Computed values

DFT (PBEsol) run on ordered Hf0.5Zr0.5C [No. 187], (11-20) slab, 6.7 Å thick film finished: mean density of states in a window of roughly ±0.2 eV centred on EF = 0.605 states/eV per atom